Computed values

Crystal	Symmetry	Case	Method	Remark	Calculated bandgap energy [eV]	measured
Hf₂VSe₄Te₂	#156	-	optB88-vdW	-	0.0	-
K₃Ta₂BiO₉	#164	+0.75% biaxial strain in the (0001) plane	PBEsol	-	1.4	-
B2 CsI	-	at 0.5 GPa	HLE17	-	5.3	CsI (CsCl type, Pm-3m) at ambient pressure: band gap = 6.1 eV
ScVSi	#129	-	HSE06	-	0.0	-
Y₅ScSe₃S₃	#8	-	LDA	-	0.0	-
Cs₂AuCl	#225	-	HSEsol	-	3.7	-
Sr₄Te₃	#166	at 1 GPa	r2SCAN-L	-	0.0	-
Be₄CdTe₅	#119	+1.6% uniaxial strain along [001], other dimensions held	HISS	doubtful: the k-points may have missed a band edge, or a crossing of bands	2.8	-
Ta₃Mn	#123	-	HSE06	-	0.0	-
Mg₂ZnO₃	#139	+1.2% uniaxial strain along [110]	HSE06	-	4.3	-
MgLu₂Ag	#225	-	AM05	-	0.0	-
NbHf5C6	P-3m1	-	PBEsol	-	0.0	-